Computed values

MgSc2MnO6 (R-3, No. 148) / r2SCAN+rVV10 / hole mass (harmonic mean over directions): 2.383 m_e / largest spin moment on one atom: 2.622 μB
Ti3Zn2N (P4132, No. 213) / vdW-DF3-opt2 / density of states within about 0.4 eV of the Fermi level: 0.921 states/eV per atom